triclinic CaB4O6F2 (space group P-1, triclinic), T/K = 300 / DFT-r2SCAN / median lifetime of the phonons responsible for heat conduction along the hardest heat-flow direction 2.9 ps